DFT results

LaNdAl2O6 in R32, (10-14) surface plane; r²SCAN; surface energy γ: 1.51 J/m^2
Ba2Mg4BiSb3 in P-3m1; r²SCAN; enthalpy of formation: -0.93 eV per atom